transition-state theory with Eckart tunneling on CCSD(T)//ωB97X-D3(BJ) run on silyl-transfer reaction TiBr4 + SiH4 → Ti(SiH3)Br3 + HBr in the gas phase (remark: not checked against measurements; its basis overbinds saddles with such heavy atoms, so the barrier is probably too low) finished: log₁₀ of the second-order rate constant (cm³ molecule⁻¹ s⁻¹) in the infinite-pressure limit at 100 °C = -40.2, log₁₀ of the second-order rate constant (cm³ molecule⁻¹ s⁻¹) in the infinite-pressure limit at 200 °C = -34.2, log₁₀ of the second-order rate constant (cm³ molecule⁻¹ s⁻¹) in the infinite-pressure limit at 300 °C = -30.2, log₁₀ of the second-order rate constant (cm³ molecule⁻¹ s⁻¹) in the infinite-pressure limit at 400 °C = -27.4
r2SCAN+rVV10//rev-vdW-DF2 run on Rh(C2H4)* on Rh(211) (remark: the same calculation in rev-vdW-DF2 missed its lab check; the slab's lower magnetic state isn't used) finished: formation energy referenced to solid Rh and gas-phase CH4 and H2 = 1.23 eV
PBEsol run on (102) twin grain boundary in MnP-structure NiSi (remark: not checked against measurements) finished: separation energy = 3.69 J m-2
r2SCAN+rVV10 run on rocksalt (RS) Al0.67Sc0.33N supercell with 18.8 substitutional Be atoms per 100 cation sites and 6.25 compensating vacancies per 100 N sites, σ = 0, single SQS configuration, Al23Sc16Be9N45 finished: effective coordination number around Al = 5.5, mean bond length of aluminum atoms = 2.042 Å, effective coordination number around Sc = 5.5, mean bond length of scandium atoms = 2.161 Å, effective coordination number around Be = 3.0, mean bond length of beryllium atoms = 1.712 Å
RPBE//r2SCAN+rVV10 run on initially clean Si(111)-(2×2) adatom–rest-atom surface after adsorption of 7.8 H atoms per nm², reaction H(g) → H(surface), surface area of 1.53 nm² per cell (remark: r2SCAN+rVV10 missed its lab check on metals; a rebuilt layer, which a real surface needn't reach) finished: average reaction energy from zero to this coverage = -3.05 eV
RPBE//r2SCAN+rVV10 run on HCl-dosed hydroxylated m-HfO2(001), 7.6 bridging OH/nm² before dosing and 5.7 HCl/nm² adsorbed, surface area of 1.05 nm² per cell (remark: a rebuilt layer, which a real surface needn't reach) finished: E_vac(modified) − E_vac(unmodified), each relative to the potential deep in the slab = 1.81 eV
r2SCAN run on single Cl-for-O substitution in amorphous-phase Ga2O3, site-averaged, EF at the CBM, relative to ½Cl2 and ½O2 (remark: a learned potential made the glass; not checked against measurements) finished: formation energy in charge state +1 = 3.26 eV, formation energy in charge state -1 = 3.65 eV
r2SCAN run on one hydrogen atom at an oxygen vacancy site in amorphous InGaZnO4 with a low density of 4.75 g/cm³, +1 charge state, H–Zn and H–In bond lengths 1.73 and 1.87 Å, shortest H···O distance 2.65 Å (remark: a learned potential made the glass; this method's wavenumbers just missed their lab check) finished: harmonic ν_max of H = 1362 cm⁻¹, Bader charge on H = -0.39 e
r2SCAN-D4//ωB97X-D3(BJ) run on gas-phase formation of ZrClF3 and SiH2ClF from ZrF4 and SiH2Cl2 via ligand exchange (remark: not checked against measurements) finished: enthalpy change from reactants to products at 298 K = -22.2 kJ/mol
HSE06 on r2SCAN+rVV10 geometries run on free-standing (001) slab of polar orthorhombic (Pca21) Hf0.5Zr0.5O2 with 6 cation layers, polar axis c, Hf and Zr in alternate planes, at -1.5% biaxial strain, with 1 × (OH⁻ added on the positive face and H⁺ added on the negative face) per 26 Å² cell (remark: not checked against measurements; sensitive to the arrangement of H; the k-mesh can miss a band edge) finished: ionization energy at the positive polar face = 7.06 eV, ionization potential (IP) of the negative polar face = 7.46 eV, electron affinity (positive polarization face) = 2.31 eV, electron affinity χ of the negatively poled surface = 2.71 eV, calculated band gap Eg (counting any surface states) = 4.75 eV
r2SCAN+rVV10 run on Mo(110) with 3.6 O per nm² on its terrace, etch step *MoO2 + *O → MoO3(g) (the Mo is an adatom, and takes O from the terrace), 1.12 nm² cell finished: ΔZPE of the barrier = -0.03 eV, ZPE correction to the reaction energy toward the non-interacting products = -0.01 eV
r2SCAN run on monoclinic HfO2(010) between Mo(110) electrodes, Mo atom (bonded to 1 O at 2.16 Å and 8 Mo at 2.61 to 3.13 Å; in the electrode's outer plane) in a stack (remark: one small model of the interface) finished: ground-state Bader charge of Mo = 0.08 e
B3LYP-D4/C-PCM run on first transition state in the aqueous cleavage of the Si-N bond of Si(NH2)2(OH)-NHSiH3 (a cluster model of silicon nitride) by acid hydrolysis with H3O⁺, no further explicit waters, etchant at 1 mol/L, associative path; at this point: Si-O forms and H transfer finished: Si–N distance to the leaving group = 1.702 Å, absolute value of the imaginary frequency = 1395 cm⁻¹, length of the partially formed Si-O bond = 1.963 Å, angle between the incoming and leaving groups at the reaction center = 89 deg
r2SCAN-D4//PBE0-D3(BJ) run on the gas-phase reaction SnMe3(NH2) → SnMe2(NH2) + Me finished: bond dissociation enthalpy, ΔH_298 = 250.2 kJ/mol
r2SCAN on r2SCAN+rVV10 geometries run on 180° DW on (10-10) in wurtzite-type Al0.926Zn0.037Ti0.037N, inversion boundary IDB* with zigzag structure, one sample of random alloy disorder on 216 sites (remark: not checked against measurements) finished: EDW = 225 mJ/m², mean DW migration barrier, planar wall, per step = 489 mJ/m²
r2SCAN run on indium gallium oxide (amorphous, 1 In per 5 Ga), O atom (bonded to 3 Ga; 3.27 Å from the defect) at interstitial H (charge +1; as a hydroxyl; nearest metals Ga at 2.4 Å, Ga at 2.6 Å, In at 2.7 Å, Ga at 2.9 Å and Ga at 3.6 Å) (remark: not checked against measurements; a learned potential made the glass; without the cell's charged background, about 0.2 eV higher per unit of positive charge; with the core hole its sign may differ) finished: initial-state contribution to the O 1s binding energy shift from the average over O atoms in the defect-free film = 0.45 eV, O 1s binding energy shift without final-state effects, relative to the same atom in the absence of the defect = 0.12 eV